Calculated properties

At the r2SCAN+SOC level, a MgPtIn(110) slab in F-43m (6.7 Å slab) (remark: doubtful) shows an average DOS within approximately ±0.2 eV of the Fermi level of 0.470 states/eV per atom.

At the PBEsol level, a (101) film of V8Sn (approximately 12 Å thick, {310} in cubic notation, with lead replacing the outermost tin) shows an average DOS within approximately ±0.2 eV of the Fermi level of 1.163 states/eV per atom.